Simulation summary

- polar orthorhombic (Pca21) ZrO2 with Mg on 3.12% of the cation sites and compensating vacancies on 1.56% of the O sites, (001) film at +1% biaxial strain, one quasi-random Zr31MgO63 cell, uniform polarization reversal with oxygen crossing the cation planes, through Pbcm: r²SCAN (remark: not checked against measurements) ferroelectric switching barrier 144.2 meV per formula unit, energy offset of the reversed-polarization state from the starting state, without dopant migration 0.0 meV per formula unit, Ps along c (ΔP/2) 68.7 μC/cm²
- SnCl(NH₂) → SnCl + NH₂ (gas phase): PBE0-D3(BJ)//ωB97X-D3(BJ) (remark: not checked against measurements) bond cleavage energy at 0 K 3.17 eV
- gaseous GaCl(NH3), name: amminechlorogallium: PBE0-D3(BJ)//ωB97X-D3(BJ) (remark: not checked against measurements; the ion is at best metastable) VDE of the anion (dissociated into weakly bound fragments) 0.55 eV
- bare Mo(110) surface, reaction MoCl5 → MoCl5* (between the inhibitors) at a full inhibitor layer of butanethiol (bound by BuSH → C4H9S* + ½ H2; 5.9 per nm²), less one molecule per cell,, 1.54 nm² slab cell, gas phase at 10 Pa: transition-state theory on r2SCAN+rVV10 (remark: not checked against measurements; from a constrained structure, not a true saddle; the adsorbed precursor is ionized, so this holds only at about one per cell; the inhibitors move aside, over an unknown barrier; the top may be a constrained point on the way into the layer; with estimated vibrations) log10 of the prefactor of the reaction from the adsorbed state in s⁻¹ at 400 °C 12.2, log k (base 10, k in s⁻¹) for the surface reaction from the adsorbed state at 400 °C 7.4
- Ru(0001)-p(2×2)-O (θ = 1/4, hcp sites), C atom (bonded to O and 2 C) of intact adsorbed hexafluoroacetylacetone (enol), coverage 0.99 × 10¹⁴ cm⁻²: r2SCAN ΔSCF on r2SCAN+rVV10 geometries (remark: its lab check passed, but had no case like this) C 1s XPS peak position on a Fermi-referenced binding-energy scale calibrated with one measured line 285.77 eV
- Ge (space group Fd-3m), perfect screw dislocation, Burgers vector 1/2⟨110⟩, line along ⟨110⟩, core structure: shuffle set, in the middle of a six-membered ring, dipole array with cores 19 Å apart: HSE06 on r2SCAN geometries (remark: the same calculation in r2SCAN missed its lab check; the cell has little or no gap, so it may not be converged; the lowest core is split in two, so its energy depends on the cell) excess core energy per unit length over the most stable r2SCAN core structure 0.219 eV/Å
- SrTiO₃ (perovskite, 4 f.u. cell, 1 Zr in place of Ti), (111)-oriented film under +2% biaxial strain, space group P1, pseudocubic axes with a ≤ b ≤ c: LDA (remark: not checked against measurements; for one orientation of the dopants; the cell is polar, so this may be a frozen ferroelectric's response; omits the quantum motion that keeps real SrTiO3 non-polar; includes local shifts around the defects) point-charge polarization with formal ionic charges 14.2 μC/cm²
- a-InGaZnO₄ at a low density of 4.75 g/cm³, O atom (of a hydroxyl; neighbours Zn at 2.02 Å (which has 4 O), In at 2.09 Å (5 O); H at 0.982 Å; 0.98 Å from the defect) at interstitial H (charge -1; as a hydroxyl; nearest metals Zn at 2.4 Å, In at 2.6 Å, In at 2.6 Å, In at 2.9 Å and Zn at 3.2 Å): r2SCAN ΔSCF (remark: a learned potential made the glass; it may ionize in a larger cell; metals trap two of the electrons, and in HSE06 such forms are almost never as stable as charge +1; without the cell's charged background, about 0.2 eV higher per unit of positive charge) ΔBE(O 1s) relative to the O mean in the defect-free film 1.08 eV
- cleavage of hydrogen from surface-bound CH₃CCHCCH₃, with CH₃CCHCCH₂ and H both staying adsorbed, on θ-CuAl₂(001) terminated by aluminum: rev-vdW-DF2 (remark: this method missed its lab check) activation energy from the adsorbed reactant 1.14 eV
- the gas-phase dissociative ionization e⁻ + Sc(SiMe3)Cl2 → Sc(SiMe3)Cl⁺ (rearranged) + Cl + 2 e⁻: r2SCAN-D4//ωB97X-D3(BJ) (remark: not checked against measurements) reaction threshold energy from thermochemistry at 0 K 10.98 eV
- an N dangling bond (backed by two Si) near the interface of Si3N4 on the polar faces of Al0.25Ga0.75N, 3.3 Å into the amorphous Si3N4 from interface 1, the metal face, (0001), of Al0.25Ga0.75N against Si3N4: HSE06 (remark: one site in one model; one charge is only metastable; the glass itself may hold the carrier; this method missed its lab check; includes rebonding) mass-weighted displacement ΔQ between charge states +1 and 0 5.3 amu^½ Å
- CoSi (space group P2₁3, #198), cobalt-site phosphorus (P_Co): r2SCAN + defect scattering theory (remark: not checked against measurements; only the initial slope, as a whole at.% may add far less; may not be converged with the cell's size) residual resistivity per atomic percent in the dilute limit 2390 μΩ cm per at.%
- the gas-phase dissociation SnHBr⁻ → SnH + Br⁻: ωB97M-V//ωB97X-D3(BJ) (remark: not checked against measurements) dissociation energy D_0 1.47 eV
- Al₂O₃ (space group R3̄c, #167), corundum structure, uniaxial tension along [21̄1̄3], all other stress components relaxed: r²SCAN relative change in volume ΔV/V0 under 1% tensile strain 0.6 %, relative change in volume ΔV/V0 under 2.5% tensile strain 1.5 %, relative change in volume ΔV/V0 under 5% tensile strain 3.0 %, relative change in volume ΔV/V0 under 7.5% tensile strain 4.6 %, relative change in volume ΔV/V0 under 8.8% tensile strain 5.4 %, relative change in volume ΔV/V0 under 10% tensile strain 6.2 %
- gaseous Nb(OMe)3⁻, doublet, anion of: trimethoxoniobium: B2GP-PLYP-D3(BJ)//ωB97X-D3(BJ) (remark: spin-contaminated) Eel(quartet) − Eel(doublet) 0.13 eV
- α-cristobalite SiO2(101) with 4.9 single silanols per nm², band of the bend of OH bonded to Si (mixed with the motion of the slab's own bonds; Si-O stretch of OH bonded to Si; 2 modes per cell) at the reacting site before the step O-H* + Hf(MeCp)2Me(OMe) → O-Hf(MeCp)2(OMe)* + CH4, 1.6 nm² cell: r2SCAN+rVV10 participation of the named motion in the band 54 %
- bare TiN(100), surface N atom (bonded to 5 Ti, and to Al of the adsorbate; 0.1 Å above the adsorbate-free surface's top heavy atom) beside intact adsorbed AlMe2(OiPr), coverage 0.86 per nm²: r2SCAN ΔSCF on r2SCAN+rVV10 geometries (remark: its lab check passed, but had no case like this) N 1s XPS peak position on a Fermi-referenced binding-energy scale calibrated with one measured line 397.15 eV, binding energy offset of the nitrogen 1s photoemission peak from the substrate's own peak -0.07 eV, N 1s initial-state shift vs. the substrate line -0.20 eV, screening component of the substrate-referenced nitrogen 1s binding-energy shift 0.13 eV
- Ni(CO)₂ dissociation into Ni(CO) and CO on the Ni-terminated (100) surface of δ-Ni₂Si (lattice axes b < a < c): rev-vdW-DF2 (remark: this method missed its lab check) activation energy from the adsorbed reactant 0.15 eV
- Si₂H₆ adsorbed on the PF₃-precovered Si-terminated CoSi₂(111) surface (1.8 PF₃/nm²), supercell area of 1.12 nm²: r2SCAN+rVV10//rev-vdW-DF2 (remark: the same calculation in rev-vdW-DF2 missed its lab check on clean surfaces) ΔE_ads (negative for stable adsorption) -0.40 eV, adsorption energy relative to that on the clean surface (positive = destabilized) -0.07 eV
- the gas-phase dissociation SnCl4(PMe3) → SnCl3(PMe3) + Cl: B2GP-PLYP-D3(BJ)//ωB97X-D3(BJ) (remark: not checked against measurements) bond cleavage energy at 0 K 3.32 eV
- a-InGaZnO (In:Ga:Zn = 1:1:4), O atom (bonded to 1 Ga and 2 Zn; 1.73 Å from the defect) at interstitial H (charge -1; as a hydroxyl; nearest metals Zn at 2.5 Å, Zn at 2.5 Å, Zn at 2.5 Å, Zn at 2.6 Å and Zn at 3.1 Å): r²SCAN (remark: such values missed their lab check; a learned potential made the glass; metals trap two of the electrons, and in HSE06 such forms are almost never as stable as charge +1) ¹⁷O NMR quadrupolar coupling parameter C_Q 2.38 MHz, quadrupole asymmetry parameter η 0.14
- wurtzite ZnO (space group P6₃mc, #186), copper–hydrogen complex (Cu_Zn–Hᵢ), charge +1, spin 1/2, about Cs symmetry, nucleus: Zn with 4 O at 1.96 to 1.98 Å, 3.37 Å from the atom with the most spin, mean of 2 alike: PBEsol on HSE06 geometries ⁶⁷Zn quadrupolar coupling constant CQ 5.57 MHz, Voronoi atomic spin population ρ 0.003 electrons
- gas-phase dissociation SiMe(NEt2)⁺ → SiMe + NEt2⁺ (rearranged): ωB97M-V//ωB97X-D3(BJ) (remark: not checked against measurements) dissociation energy D_0 1.67 eV
- HCN* → CN* + H* on the Al-terminated RuAl(100) surface: harmonic transition-state theory on optB88-vdW//rev-vdW-DF2 (remark: the same calculation in rev-vdW-DF2 missed its lab check on barriers; the saddle has no imaginary mode on a rigid slab) lg(k_fwd/s⁻¹) at 200 °C 4.6, lg(k_fwd/s⁻¹) at 300 °C 6.2, lg(k_fwd/s⁻¹) at 400 °C 7.4, log10 of the backward rate constant in site⁻¹ s⁻¹ at 300 °C and unit coverages 3.0, log10 of the reaction probability per incident gas molecule at 300 °C 0.0
- Si–Br bond rupture in liquid water by H2O attack on Si(SiH₃)₃–Br (a model cluster for halogen-etched Si), associative reaction in pure water with 3 more waters included explicitly: B3LYP-D4/C-PCM (remark: this method missed its lab check; rough, as its top isn't a saddle) rise in G at 25 °C evaluated between the same two points as the ωB97M-V barrier 30.8 kJ/mol
- calcium and tantalum co-doped GaN, hexagonal BN-like polymorph with planarity enforced, 4.17% and 2.08% of cation sites respectively, fully relaxed Ga₄₅Ca₂TaN₄₈ supercell, one special quasi-random structure: LDA (remark: not checked against measurements) ΔE relative to wurtzite 416.8 meV per formula unit
- the gas-phase abstraction HfI4 + SiH3 → HfI3 + SiH3I: ωB97X-D3(BJ) entropy of activation at 298 K and 1 bar (doublet pathway, from separated reactants) -159.5 J/(mol K), zero-point energy of the doublet transition state relative to the separated reactants 9.5 kJ/mol
- the gas-phase reaction Zr(iBu)Cl3 → ZrCl3 + iBu: a collision-limit estimate on CCSD(T)//PBE0-D3(BJ) (remark: not checked against measurements) log10 of the upper-bound first-order rate constant (s⁻¹) in the high-pressure limit at 200 °C -11.8, log10 of the upper-bound first-order rate constant (s⁻¹) in the high-pressure limit at 300 °C -6.3, log10 of the upper-bound first-order rate constant (s⁻¹) in the high-pressure limit at 400 °C -2.4
- the gas-phase reaction Cu(nacnac)(PEt3) → Cu(nacnac) + PEt3, nacnac: N,N'-dimethyl-2,4-pentanediiminato: a collision-limit estimate on r2SCAN-D4//PBE0-D3(BJ) (remark: not checked against measurements) log10 of the upper-bound first-order rate constant (s⁻¹) in the high-pressure limit at 200 °C 0.4, log10 of the upper-bound first-order rate constant (s⁻¹) in the high-pressure limit at 300 °C 3.7, log10 of the upper-bound first-order rate constant (s⁻¹) in the high-pressure limit at 400 °C 6.0
- pristine W(110), N atom (in C8H23HfN4; bonded to 2 C and Hf, and to W of the surface; one of 3 alike) of reacted Hf(NMe2)4 (split into C8H23HfN4 (on W) and H (on W)), coverage 0.88 × 10¹⁴ cm⁻²: r2SCAN ΔSCF on r2SCAN+rVV10 geometries (remark: its lab check passed, but had no case like this; other products may be lower) N 1s XPS peak position on a Fermi-referenced binding-energy scale calibrated with one measured line 398.82 eV
- lone rhodium adatom at a B step on Rh(111) whose edge has titanium in every second site: transition-state theory on RPBE with PBEsol's prefactor (remark: the same calculation in r2SCAN+rVV10 missed its lab check on barriers; the adatom is metastable, as it's lower once it enters or rearranges the surface; the added element's arrangement is assumed; the prefactor is assumed, and may be tenfold off; only a scale, as the barrier is under 3 kT) single-path rate of adatom descent at the step via atomic exchange at 25 °C 1.4e+11 s⁻¹, single-path rate of adatom descent at the step via atomic exchange at 100 °C 2.4e+11 s⁻¹, single-path rate of adatom descent at the step via atomic exchange at 250 °C 4.6e+11 s⁻¹, single-path rate of adatom descent at the step via atomic exchange at 400 °C 6.5e+11 s⁻¹
- MoNiP8 (space group P-31c), r2SCAN structure: PBEsol ρλ along the a axis at constant λ 66.3 ×10⁻¹⁶ Ω m², product of bulk resistivity and electron mean free path for current along c, with constant mean free path 56.0 ×10⁻¹⁶ Ω m², ρ×λ figure of merit (constant mean free path, from the isotropic average of the conductivity tensor) 62.5 ×10⁻¹⁶ Ω m²